First-principles data

According to DFT-HSE06, HfZr2SiO8 [Amm2] has a calculated band gap of 5.13 eV. At the PBE+D3(BJ) level, TiMoS2Se2 [P3m1, no. 156] (+1.5% uniaxial strain along [11-20], other dimensions held) shows a mean nearest-neighbour distance of 2.465 Å, a shortest S nearest-neighbour distance of 2.399 Å and a maximum distance from S to its first-shell neighbors of 2.434 Å. According to PET-MAD-S 1.6+D3(BJ) (machine-learned potential), GaTaAs2Br2 [Pm, no. 6] (at 1 GPa) has a volume per atom of 22.8 Å3/atom. At the DFT-PBEsol level, ordered Ga0.25Al0.75N [C2/m, no. 12] (+2% biaxial strain in the (001) plane, other dimensions held) shows a m_e* of 0.26 m_0. At the PET-OMat-S (machine-learned potential) level, Zn6GaBi [R-3m, no. 166] shows a ΔH_f of 0.12 eV atom⁻¹. At the MACE-MPA-0 (machine-learned potential) level, Sr2RuNbO6 [P4/mbm, no. 127] shows a volume per atom of 13.2 Å3/atom. According to DFT-PBEsol, Zn3Hg3Se2Te4 [P3m1] (remark: doubtful) has a Hill-averaged shear modulus G_H of 14.77 GPa, an E_VRH of 40.11 GPa, an elastic modulus C11 of 65.02 GPa, an elastic modulus C12 of 38.78 GPa, an elastic modulus C13 of 32.74 GPa and an elastic modulus C33 of 87.76 GPa. According to DFT-r2SCAN, Ba3HfTi2O9 [Pmm2, no. 25] (+1.6% uniaxial strain along [010], other dimensions held) has a mean nearest-neighbour distance of 2.132 Å, a shortest O nearest-neighbour distance of 1.831 Å and a maximum distance from O to its first-shell neighbors of 2.139 Å. At the r2SCAN+D3(BJ) level, ordered Cd0.5Mg0.5SnO3 [R3, no. 146] (-2.4% biaxial strain in the (11-20) plane) shows a m_e* of 0.25 m_0. According to DFT (LDA), VW [Cmmm, no. 65] has a volume per atom of 14.0 Å3/atom. At the MEAM (force field) level, hcp Pt [P63/mmc] shows a ΔE vs. FCC of 22.32 meV/atom. At the PBE+D3(BJ) level, MgAl2SnO6 [P-3m1, no. 164] shows a density of 4.317 g/cm^3, a mean nearest-neighbour distance of 1.890 Å, a cell length a of 3.100 Å, a unit cell dimension c of 13.54 Å and a ⟨d_NN⟩ (Mg site, 6-fold coordination) of 2.100 Å. According to PBEsol+D3(BJ), ordered GaSe0.875S0.125 [P3m1, no. 156] (-2.4% biaxial strain in the (0001) plane) has a calculated band gap of 1.19 eV. According to DFT-r2SCAN, ordered KSn0.5Ge0.5I3 [Pm, no. 6] has a volume per atom of 43.8 Å3/atom. According to DFT-PBE, a sheet of BN has an average two-dimensional elastic modulus E_2D of 275.3 N/m. According to DFT-r2SCAN, InBSF4 [F-43m, no. 216] has a lowest optical phonon frequency at Γ (imaginary shown as negative) of -86.60 1/cm. According to HSEsol, zincblende BP (-1% uniaxial strain along [111]) has a calculated band gap of 1.82 eV. As measured, unstrained BP (F-43m) has a band gap of 2.0 eV (298 K). According to DFT (LDA), Ga2InP2Sb [P3m1, no. 156] has an elastic modulus C44 of 32.06 GPa, a ν_VRH of 0.271, an empirical-model Hv of 5.564 GPa, a longitudinal wave speed c_L in a polycrystal of 4.839 km s⁻¹, a polycrystalline transverse sound velocity of 2.710 km s⁻¹ and an elastic Debye temperature θ_D of 310.6 K. According to DFT-PBE, a sheet of LuLaTe6 (-2.4% biaxial strain in its plane) has a calculated band gap of 0.00 eV. At the HSE06@PBE level, ordered MoS0.5Se1.5 [P3m1, no. 156] shows a calculated band gap of 1.10 eV. According to GW (G0W0@PBE), rocksalt PbTe (+2.4% biaxial strain in the (111) plane, other dimensions held) has a calculated minimum vertical band gap of 0.992 eV. When unstrained PbTe (rocksalt, Fm-3m) is measured, the smallest direct gap is 0.32 eV (300 K). At the SevenNet-0 (machine-learned potential) level, LaH2F [P6/mmm, no. 191] (+0.8% uniaxial strain along [11-20]) (remark: without LO-TO splitting) shows a maximum zone-center phonon frequency (no LO-TO splitting) of 1180 1/cm. At the MACE-MPA-0 (machine-learned potential) level, Hg4Sb [R-3m] (at 4.5 GPa) shows a volume per atom of 24.0 Å3/atom. At the DFT (LDA) level, CdI2-type PdTe2 (remark: doubtful: it includes the strain energy of another functional's geometry) shows a ΔE relative to the pyrite structure of -44.80 meV/atom.